Within WC, TiNbCoRu [Imma] (remark: doubtful: it includes the strain energy of another functional's geometry) is found to have an energy of mixing from TiNbRu2 and TiNbCo2 in the P4/mmm structure of 4.408 meV/atom.